Q: What does r²SCAN+U shifted to the HSE06 gap give for FeV(PO4)2F2 [P-1]?
A: The theoretical excess of the optical onset over the energy gap is 0.06 eV, the direct absorption edge (α = 10 μm⁻¹) is 2.71 eV, the 589 nm absorption coefficient due to k-conserving transitions is 0.00 per μm and the theoretical maximum power conversion efficiency of a 0.5 μm thick solar cell from direct absorption is 10.5 %.

Task: estimate the r²SCAN+rVV10 shifted to the HSE06 gap result for Bi₂NdTl₃S₆ [C2/m] (remark: 4f levels left out).
Answer: theoretical excess of the optical onset over the energy gap 0.55 eV, direct absorption edge (α = 10 μm⁻¹) 2.48 eV, 589 nm absorption coefficient due to k-conserving transitions 0.87 per μm and theoretical maximum power conversion efficiency of a 0.5 μm thick solar cell from direct absorption 15.0 %

Q: What does r²SCAN shifted to the HSE06 gap give for OsSr₂CsO₅ [Immm]?
A: The theoretical excess of the optical onset over the energy gap is 0.10 eV, the direct absorption edge (α = 10 μm⁻¹) is 2.80 eV, the 589 nm absorption coefficient due to k-conserving transitions is 0.00 per μm and the theoretical maximum power conversion efficiency of a 0.5 μm thick solar cell from direct absorption is 7.9 %.

Q: What does r²SCAN+rVV10 shifted to the HSE06 gap give for YSmRb₂Se₄ [P2/m] (remark: 4f levels left out)?
A: The theoretical excess of the optical onset over the energy gap is 0.65 eV, the direct absorption edge (α = 10 μm⁻¹) is 3.47 eV, the 589 nm absorption coefficient due to k-conserving transitions is 0.00 per μm and the theoretical maximum power conversion efficiency of a 0.5 μm thick solar cell from direct absorption is 2.1 %.